Simulation summary

The B_Si–Cᵢ center in 4H-silicon carbide (4H polytype, charge 0, Cs symmetry, atom: the defect's B, with 3 C as neighbours) was studied in r²SCAN, where its largest eigenvalue of the on-site force-constant matrix (all other atoms held fixed) equals 45.9 eV/Å², its on-site force constant along the intermediate principal axis (all other atoms fixed) equals 27.3 eV/Å² and its lowest eigenvalue of the single-atom Hessian (all other atoms frozen) equals 14.6 eV/Å².
Zn on Si's site next to interstitial F in diamond cubic Si in Fd-3m (charge 0, Cs symmetry, atom: the defect's F, with 1 Si and 1 Zn as neighbours) was studied in r²SCAN, where its largest eigenvalue of the on-site force-constant matrix (all other atoms held fixed) equals 28.0 eV/Å², its on-site force constant along the intermediate principal axis (all other atoms fixed) equals 1.84 eV/Å² and its lowest eigenvalue of the single-atom Hessian (all other atoms frozen) equals 0.99 eV/Å².